At the PBEsol level, Li2TaNbO6 (lithium tantalum niobium oxide) in R3 (remark: doubtful: it includes the strain energy of another functional's geometry) shows an E_mix (ref. LiNbO3 and LiTaO3, both R-3) of 1.366 meV atom⁻¹.